| compound | symmetry | theory | share of the density of states projected onto magnetic ions at the poorer edge of that gap [%] |
|---|---|---|---|
| trigonal barium cobalt niobate | P3̄m1 | PBEsol+DMFT at 600 K | 5 |